Calculated properties

crystal, space group, theory, V/N [Å^3/atom]
Ni2MgSi2, Cmcm, DFT-PBEsol, 14